HSE12s run on Fe2Pd6Ag, (001) film, about 8 Å thick (on the ordered crystal's own axes), with Ni for the outermost Fe finished: average DOS within approximately ±0.2 eV of the Fermi level = 0.317 states/eV per atom, near-EF spin polarization = -23.13 %, largest on-site spin moment = 1.751 μ_B
MS-B86bl run on Zr2Se3Te, sheet finished: conduction band minimum below the vacuum level = 4.9 eV
DFT (PBEsol) run on Eu2PBr (10-10) surface (R-3m), 3.6 Å thick finished: ⟨dNN⟩ = 2.859 Å, vertical distance between the film's topmost and bottommost nuclei = 6.197 Å, closest atom–atom distance = 2.718 Å
r2SCAN+rVV10 run on vanadium tantalum niobium carbide (V2TaNb2C5) (C2/m) finished: average DOS within approximately ±0.2 eV of the Fermi level = 0.341 states/eV per atom
DFT (PBEsol) run on Cd4FeOSe4 (100) surface (I-4), 13.6 Å thick finished: average DOS within approximately ±0.2 eV of the Fermi level = 0.386 states/eV per atom, near-EF spin polarization = -96.42 %, largest on-site spin moment = 3.224 μ_B
PET-OMAD-S (machine-learned potential) run on InGa7P5As3 (Cm), Vac_As^{0} (site 1 of 3), 32-atom supercell, referenced to the pure elements finished: defect formation energy = 2.9 eV
DFT (PBEsol) run on strontium yttrium platinum phosphide (SrYPt2P2) (P-3m1) finished: average DOS within approximately ±0.4 eV of the Fermi level = 0.350 states/eV per atom
HSE06 hybrid DFT run on TiTaSn (I4/mmm), (001) surface, 21.9 Å film finished: vacuum work function = 4.1 eV
HSE06 hybrid DFT run on titanium nickel sulfide (Ti3NiS6) (P-31c), Co_Ni, sublattice concentration 1/4 finished: substitutional energy = 0.4 eV
PBE0-1/3 run on niobium osmium antimonide (NbOsSb) (F-43m) finished: calculated widest gap in the density of states around EF = 2.130 eV, calculated occupied-unoccupied gap = 2.130 eV
HSE06 hybrid DFT run on Al7As4Sb3 (Imm2), Al_As^{0} (site 2 of 2), 28-atom supercell, referenced to the pure elements (remark: doubtful: it includes the strain energy of another functional's geometry) finished: defect formation energy = 3.9 eV
HSE06 hybrid DFT run on Y2Ru3CoSi4 (P-4m2), neutral Y interstitial, 30-atom cell, from the pure elements (remark: doubtful: it includes the strain energy of another functional's geometry) finished: defect formation energy = 5.4 eV
HSE06 hybrid DFT run on zirconium nickel germanide (ZrNiGe2) (P4/nmm) finished: average DOS within approximately ±0.4 eV of the Fermi level = 0.471 states/eV per atom
DFT (PBEsol) run on lanthanum silver aluminum germanide (LaAgAl4Ge2) (R-3m), (10-10) surface, 6.1 Å thick finished: ⟨dNN⟩ = 2.584 Å, vertical distance between the film's topmost and bottommost nuclei = 5.831 Å, closest atom–atom distance = 2.421 Å
DFT-LDA run on CuRuBr6 (C2/m), sheet, 2 layers (remark: doubtful) finished: vacuum work function = 6.3 eV
DFT (PBEsol) run on Os4Sb4Te3S (P1) finished: CBM effective mass = 0.59 m0